Task: estimate the r²SCAN on r²SCAN+rVV10 geometries result for a surface O atom (bonded to H and Si, and to La of the adsorbate; 0.1 Å above the adsorbate-free surface's top heavy atom) beside intact adsorbed LaCp3 on α-cristobalite SiO2(101) with 4.9 single silanols per nm² (coverage 0.61 per nm²).
Answer: Bader charge of O (ground state) -1.49 e and Bader charge of O (with the core hole, counting its charge) -1.05 e

Q: What does r²SCAN on r²SCAN+rVV10 geometries give for an O atom (in C6H18HfN3O3; bonded to 2 O) of the adsorbed product of the step O-Hf(NMe2)3* + O3 → O-Hf(NMe2)2(NMeCH2-OOOH)* (earlier: Hf(NMe2)4 binds at O-H and loses NMe2 as HNMe2) on surface-hydroxylated m-HfO$_2$($\bar{1}$11) (2.3 OH_t and 2.3 OH_br per nm²) (surface concentration Γ = 0.76 nm⁻²) (remark: the product may have lower forms; less sure, as electrons probably drifted into a level that the hole pulls down)?
A: The Bader charge of O (with the core hole, counting its charge) is -0.01 e and the adsorbate's gain of Bader electrons with the core hole (which overstates the charge transfer) is 0.21.